First-principles data

crystal, symmetry, method, result
Co-Ga compound CoGa₂, P4/mmm, MACE-MPA-0 (machine-learned potential), Hill-averaged shear modulus G_H 64.34 GPa; E_VRH 164.7 GPa; elastic constant C11 251.2 GPa; elastic constant C12 41.89 GPa; elastic constant C13 67.46 GPa; elastic constant C33 271.6 GPa
Cu₂InAlS₂Se₂, P1, MACE-MPA-0 (machine-learned potential), Hill-averaged shear modulus G_H 24.24 GPa; E_VRH 64.31 GPa; VRH Poisson's ratio 0.327; longitudinal sound velocity v_l (polycrystalline) 4.510 km/s; shear sound speed (polycrystalline) 2.289 km/s; Θ_D (elastic) 272.5 K
cesium indium sulfide (CsInS₂), R3̄m, PBEsol, Hill-averaged shear modulus G_H 22.00 GPa; E_VRH 57.05 GPa; elastic constant C11 72.94 GPa; elastic constant C12 35.34 GPa; elastic constant C13 28.48 GPa
calcium tungsten fluoride (CaWF₆), Fm3̄m, PET-MAD-S 1.6 (machine-learned potential), Hill-averaged shear modulus G_H 22.87 GPa; E_VRH 61.23 GPa; elastic constant C11 169.5 GPa; elastic constant C12 10.07 GPa; elastic constant C44 6.35 GPa; VRH Poisson's ratio 0.339
Hg₃S₂Se, Imm2, PET-MAD-S 1.6 (machine-learned potential), Hill-averaged shear modulus G_H 12.86 GPa; E_VRH 35.60 GPa; VRH Poisson's ratio 0.384; longitudinal sound velocity v_l (polycrystalline) 3.010 km/s; shear sound speed (polycrystalline) 1.305 km/s; Θ_D (elastic) 145.7 K
Zr-Ir-Cu-Al compound Zr₃Ir₂CuAl₃, P6̄2m, PET-MAD-S 1.6 (machine-learned potential), Hill-averaged shear modulus G_H 66.59 GPa; E_VRH 172.8 GPa; elastic constant C11 240.1 GPa; elastic constant C12 77.58 GPa; elastic constant C13 125.4 GPa; elastic constant C33 153.4 GPa
Au₄Sn₃GeAs₄, P1, SevenNet-l3i5 (machine-learned potential), Hill-averaged shear modulus G_H 12.51 GPa; E_VRH 34.25 GPa; ω_max(Γ) of the simulation cell 236.9 cm^-1; excess enthalpy over a mechanical mixture of C2 AuSnAs and C2 AuGeAs 2.893 meV/atom; VRH Poisson's ratio 0.369; longitudinal sound velocity v_l (polycrystalline) 2.729 km/s
sodium silver fluoride (NaAgF₂), P6₃/mmc, PET-MAD-S 1.6 (machine-learned potential), Hill-averaged shear modulus G_H 17.14 GPa; E_VRH 46.91 GPa; elastic constant C11 77.00 GPa; elastic constant C12 40.45 GPa; elastic constant C13 51.32 GPa; elastic constant C33 108.9 GPa